Compound & Case & Functional & Remark & Work function [eV] \\
\hline
S2 Ta1 & isolated sheet & r2SCAN & - & 6.05 \\
C & sheet & HSE06 & doubtful & 4.29 \\
Hf1 S1 Te1 & isolated sheet, two layers, turned 180°, Te over Hf & optB86b-vdW & doubtful & 4.97 \\
BeSiCS & sheet, two layers, turned 180°, S over S & PBE+D3 & doubtful & 4.90 \\
GaCBr & sheet, two layers, parallel, Br over C & PBE+D3(BJ) & - & 5.49 \\
S1 Se1 V1 & isolated sheet, two layers, parallel, Se over S & LDA & doubtful & 5.74 \\
Nb1 S2 & isolated sheet, two layers, turned 180°, S over S & PBE+D3(BJ) & - & 6.09 \\